Ga-doped stepped Ir(211) (one substitutional dopant in the top plane)
functional: BEEF-vdW on rescaled rev-vdW-DF2 geometries
remark: the same calculation in rev-vdW-DF2 missed its lab check on pure metals
substitutional impurity formation energy (μ_Ga set by gaseous GaH3 minus 3/2 H2, μ_Ir by bulk solid Ir): -3.21 eV
solute segregation energy (zero at the corresponding site 4.6 Å deep, negative where this site is more stable): -1.66 eV

gas-phase reaction Sb(OMe)3 + NH3 → Sb(NH2)(OMe)2 + MeOH
functional: PBE0-D3(BJ)
remark: not checked against measurements; the barrier from the reactants' complex may be much higher
ΔH‡ (298 K), one step, relative to separated reactants: 39.0 kJ mol⁻¹
Eyring activation entropy of one step at 298 K and 1 bar, with separated reactants as reference: -161 J/(mol K)

initially bare W(110), then modified (added Cl: 4.7 per nm²), recoil ejection of WCl from the surface, kick along the outward normal to the group WCl as a whole with ligands that it shared with its neighbours, which has 10 W-W, 1 W-Cl and 2 Cl-W bonds to the surface and whose W lies 1.83 Å below the highest atom, 0.85 nm² cell at 0 K, one trajectory after a recoil of 13.84 eV
functional: r²SCAN molecular dynamics
E_k of WCl normal to the surface (t = 15.72 fs): 12.21 eV
E_k of WCl normal to the surface (t = 32.84 fs): 9.35 eV
E_k of WCl normal to the surface (t = 52 fs): 7.33 eV
E_k of WCl normal to the surface (t = 69.56 fs): 5.94 eV
E_k of WCl normal to the surface (t = 95.32 fs): 4.24 eV
E_k of WCl normal to the surface (t = 124.28 fs): 2.89 eV

amorphous HfO2 with 6.7 OH per nm², HfCl4 adsorbed on a full inhibitor layer of (dimethylamino)trimethylsilane (bound by SiMe3(NMe2) + H* → SiC3H9* + C2H7N; 2.5 per nm²), 1.19 nm² cell
functional: r²SCAN+rVV10
remark: one patch of a glass that a learned potential made
shortest adsorbate–surface Cl–Hf distance (Cl of the adsorbate, Hf of the surface): 2.89 Å
shortest adsorbate–surface Hf–O distance (Hf of the adsorbate, O of the surface): 2.14 Å
h(Hf) of the precursor above the uppermost heavy atom of the unperturbed layer: -3.2 Å
net charge of the adsorbed molecule by Bader charge analysis: -0.11 e

a-SiO2 (4.1 OH/nm²), surface O atom (bonded to Si, and to Ga of the adsorbate; level with the adsorbate-free surface's top heavy atom; one of 2 alike) beside the adsorbed product of the step O-H* + O-GaEt2* → (O)2GaEt* + C2H6 (earlier: GaEt3 binds at O-H and loses Et as C2H6), coverage 0.69 per nm²
functional: r²SCAN on r²SCAN+rVV10 geometries
remark: one small patch, and a learned potential made the glass; the surface is metastable, as it has a lower form; the product may have lower forms
Bader effective charge of oxygen in the ground state: -1.46 e
Bader charge on core-ionised O, counting the hole's positive charge: -0.81 e
CLS_max − CLS_min for O 1s over like atoms (initial state): 0.14 eV

InGaZnO4 (IGZO) (P2/m, No. 10), H-F pair (H_i–F_i), Ga and Zn ordered in rows, charge +1, spin 1/2, about C1 symmetry, nucleus: O with 1 Ga at 1.91 Å and 2 Zn at 2.01 to 2.02 Å, with the most spin
functional: r²SCAN on HSE06 geometries
remark: a lower, rearranged state exists
¹⁷O NQCC: -7.02 MHz
Voronoi atomic spin population ρ: 0.532 electrons

2H-WS2 (P63/mmc), Sn on W's site
functional: r²SCAN+rVV10 with HSE06 band edges
double acceptor level (-1/-2) above E_v: 1.06 eV
double acceptor level (-1/-2) below E_c: 0.52 eV

bare Co(0001), reaction Hf(NMe2)4 → Hf(NMe2)3* + NMe2* (Hf(NMe2)4 = tetrakis(dimethylamido)hafnium) at a full inhibitor layer of aniline (bound by aniline → C6H6N* + ½ H2; 2.0 per nm²), less one molecule per cell,, 1.47 nm² cell
functional: rev-vdW-DF2//r²SCAN+rVV10
remark: not checked against measurements; from a constrained structure, not a true saddle; the top may be a constrained point on the way into the layer
transition-state energy referenced to the reactants at infinite separation: -0.96 eV

NiAl(110)/3C-SiC(111) CSL heterointerface (Si-terminated SiC) with interstitial C, one solute atom per 1.16 nm², matched at 10:14 surface cells, rotated by 10.9°, SiC strained by 1.4% and -0.6%
functional: DFT (r2SCAN)
remark: this method missed its lab check; an idealized interface, with no sites tried inside the SiC; includes a transfer of charge that parted faces wouldn't have
change in Griffith work of interfacial separation per solute atom (Rice-Wang, negative if embrittling), solute on the SiC fracture surface: -0.41 eV
solute-induced change in the work of separation per unit area, with the solute left on the SiC fracture surface: -0.06 J m-2

CH2CHCHCO/Rh(211) adsorption system
functional: rev-vdW-DF2
d(C_ads–Rh_surf), shortest: 1.96 Å
d(O_ads–Rh_surf), shortest: 2.14 Å
maximum C-H bond length within the adsorbate: 1.10 Å
maximum C-C bond length within the adsorbate: 1.48 Å
internal C-O bond length of the adsorbate: 1.25 Å

m-Hf0.5Zr0.5O2 (110) slab in vacuum (P21/c, 8 cation layers), Hf and Zr in alternate planes, 1×2 cell, bare
functional: r²SCAN+rVV10
remark: not checked against measurements
E_surf (mean of both faces): 1.8 J m-2
energy with respect to the bulk monoclinic (P21/c) phase: 537.6 meV per cation
parent-crystal ΔE vs. bulk monoclinic (P21/c): 0.4 meV per cation
size of the vacuum-level shift from one face to the other: 0.04 eV

gaseous TiCl4(NH3)⁻, doublet, anion of: amminetetrachlorotitanium
functional: ωB97X-D3(BJ)
energy of zero-point vibrations: 1.185 eV

bixbyite In2O3 (Ia-3), vacancy of In, charge +1, spin 1, on the In site with 6 O at a mean 2.19 Å, about C1 symmetry, nucleus: O with 1 O at 1.31 Å and 1 In at 2.47 Å, 3.66 Å from the atom with the most spin, mean of 2 alike
functional: PBEsol on HSE06 geometries
remark: a lower, rearranged state exists; the state is in doubt; the sign means little, as η is near 1
¹⁷O NQCC: -13.4 MHz

reactant complex for gas-phase abstraction from TiF4 by SiH3 to give TiF3 and SiH3F, doublet
functional: r²SCAN-D4//ωB97X-D3(BJ)
remark: not checked against measurements
enthalpy relative to the separated reactants at 298 K: -8.9 kJ mol⁻¹

H/Si(001)-(2×1), reaction SnCl4(g) + H* → SnCl3* + HCl(g) (exchange with a surface group; the two bonds swap partners) at a surface Ge atom next to Ge, 2.36 nm² cell
functional: HSE06-D3(BJ)//r²SCAN+rVV10
remark: not checked against measurements
energy of adsorption before reaction, with negative values for bound states: -0.55 eV

C substituting for one Co atom at a depth of 4.3 Å in Co/Si-terminated CoSi(100), C relaxes off the site
functional: r²SCAN+rVV10 on rescaled rev-vdW-DF2 geometries
remark: the same calculation in rev-vdW-DF2 missed its lab check on pure metals; the slab may have a lower magnetic state; the clean slab may be magnetic; run without spin, though it may be magnetic
reaction energy for replacing one Co with C, consuming CH4(g) and forming 2 H2(g) and ferromagnetic Co(s): 5.80 eV

the aqueous cleavage of the Si-O bond of Si(OH)3-OGa(OH)2(H2O) (a cluster model of a silicate of Ga) by HF with H3O⁺, 3 further explicit waters, etchant at 1 mol/L, its parts already together, an alternative to the lowest path found, associative path
functional: PBE0-D3(BJ)/SMD//B3LYP-D4
remark: this method missed its lab check; the metal has fewer neighbors than in many solids, so may react far more easily than its film; the metal may hold too few waters; forms with a further bridge, which can be much lower, were left out
Gibbs free energy barrier at 25 °C (largest rise from the reactants or any preceding minimum): 58.4 kJ mol⁻¹

reaction of H2O with Ge(OH)3(SnH3) in water to give Ge(OH)4 and SnH4, undissociated molecules at 1 mol/L in pure water, no explicit solvent
functional: LC-ωPBE-D3(BJ)/SMD//B3LYP-D4
remark: checked against only a few measurements
reaction free energy at 25 °C: 2.1 kJ mol⁻¹

the aqueous reaction HF + H12N4O2Si4 (SMILES O[Si]1(O)N[SiH2]N[SiH2]N[SiH2]N1) → SiF(OH)2(NHSiH2NHSiH2NHSiH2NH2), undissociated molecules at 1 mol/L in pure water, no explicit solvent
functional: LC-ωPBE-D3(BJ)/SMD//B3LYP-D4
remark: checked against only a few measurements; the continuum hydrates HF too weakly
reaction free energy at 25 °C: -52.2 kJ mol⁻¹

substitutional strontium at the Hf site in the 180° polarization domain wall lying on (010) in Pca2_1 HfO2, with the tetragonal pattern kept and the polar layers in register, charge -2, defect at (0, 0, 0) of the non-polar parent's cell, one defect per 53 Å² of wall, wall moving with oxygen staying in its cation tetrahedron
functional: r²SCAN on r²SCAN+rVV10 geometries
remark: not checked against measurements
activation energy for motion of an equal area of pristine domain wall: 0.282 eV

Be + Au system (two neutral atoms in free space), lowest electronic state found, classical scattering by the repulsive part of the potential, by centre-of-mass energy
functional: scalar-relativistic CCSD(T)
remark: not checked against measurements
momentum-transfer cross section at 100 eV: 2.53 Å²
momentum-transfer cross section at 300 eV: 1.43 Å²
momentum-transfer cross section at 1000 eV: 0.659 Å²
momentum-transfer cross section at 3000 eV: 0.291 Å²

monoclinic gallium(III) oxide, vacancy-N pair (v_O–N_O), charge -1, on the O site with 3 Ga at 1.84 to 1.94 Å and the O site with 4 Ga at 1.87 to 2.07 Å, atom: O with 4 Ga at 1.85 to 2.14 Å, 2.7 Å from the defect
functional: PBEsol ΔSCF on r²SCAN geometries
remark: such values missed their lab check
O 1s BE shift referenced to the same crystallographic site in the pristine host: -0.61 eV
O 1s XPS chemical shift vs. the mean of all oxygen sites in the defect-free crystal: -0.50 eV

Al/Co-terminated CoAl(110) bearing a Me-amd adlayer, 0.91 nm² cell, Me-amd: N,N'-dimethylacetamidinate
functional: r²SCAN+rVV10//rev-vdW-DF2
remark: not checked against measurements; the slab's lower magnetic state isn't used
average formation energy per adsorbate at a coverage of 1.1 nm⁻², relative to gas-phase CH4, NH3 and H2: 3.19 eV
average formation energy per adsorbate at a coverage of 2.2 nm⁻², relative to gas-phase CH4, NH3 and H2: 3.22 eV
average formation energy per adsorbate at a coverage of 3.3 nm⁻², relative to gas-phase CH4, NH3 and H2: 3.57 eV
average formation energy per adsorbate at a coverage of 4.4 nm⁻², relative to gas-phase CH4, NH3 and H2: 4.13 eV

CH4 adsorbed on bare rutile SnO2(110), coverage 0.78 per nm², intact
functional: ωB97M-V//r²SCAN+rVV10
remark: depends on the slab's thickness
E_ad (negative values indicate attraction to the surface): -0.44 eV